DFT results

AgCu2PSe4 in Pmn21, temperature: 600, bands: hse06, carriers: holes, doping: 19 | strained cells' levels (r²SCAN, without spin-orbit coupling) | deformation potential E_def of the valence band: 2.3 eV